Computed values

TM gives tetragonal ordered Ta$_3$W$_{0.5}$Mo$_{0.5}$ (I4/mmm, No. 139) (-0.5% equibiaxial strain in (110)) a calculated E$_g$ of 0.0 eV. MACE-MPA-0 (machine-learned potential) gives Heusler Fe$_2$MnSi (-1.5% equibiaxial strain in (001)) an E$_{strain}$ of 4.361 meV atom⁻¹ and a mean in-plane stress σ$_∥$ (positive = tensile) of -4.262 GPa. HSE03 predicts that TaNi2B4 (Immm) has an average volume per atom of 9 Å3/atom. mBEEF gives trigonal S$_2$Se$_4$Sn$_2$Ti (P3m1, No. 156) (3 GPa) a calculated E$_g$ of 0.2 eV. HSE06 hybrid DFT predicts that Mg2LaSmCu4 (P-6m2) (+1% uniaxial strain along [0001], other dimensions held) has a total magnetic moment per atom of 0.8 μB per atom. r2SCAN meta-GGA predicts that tetragonal iron trigallide (P4$_2$/mnm, No. 136) ([100]–[001] shear strain: +6.75%) has an electron effective mass m* of 0.99 mₑ. DFT-LDA gives hexagonal CuGaLa (P6$_3$/mmc, No. 194) an average volume per atom of 21 Å3/atom. HSE06 hybrid DFT predicts that Fr3HBr2 (P-3m1) has a second-order elastic constant C$_{33}$ of 14.88 GPa, a second-order elastic constant C$_{44}$ of 7.33 GPa, a VRH Poisson's ratio of 0.279, a polycrystalline P-wave velocity of 1.790 km/s, a transverse wave speed c$_T$ in a polycrystalline solid of 0.991 km/s and a Debye characteristic temperature from elastic data of 91.04 K. DFT (PBEsol) predicts that orthorhombic Mg$_2$NiO$_4$ (Cmmm, No. 65) has an average volume per atom of 10 Å3/atom. HSE06 hybrid DFT gives hexagonal CoGeMn (P6$_3$/mmc, No. 194) ([11-20] axis strained uniaxially by -1.5%) (remark: doubtful) an average volume per atom of 13 Å3/atom. DFT (PBEsol) predicts that monoclinic Hg$_4$SeTe$_4$Zn (Cm, No. 8) has a density of 7.604 g cm⁻³, a mean NN distance of 2.676 Å, an a-axis lattice constant of 14.84 Å, a cell parameter along the b axis of 4.489 Å, a c lattice constant of 10.96 Å and a lattice angle β of the conventional cell of 119.4 °. PET-OMat-S (machine-learned potential) predicts that Ti2Ni4ZnAl (P-3m1) (-3.6% uniaxial strain along [1-100], other dimensions held) has an E$_{strain}$ of 13.97 meV atom⁻¹ and a uniaxial tensile stress (negative in compression) of -9.878 GPa.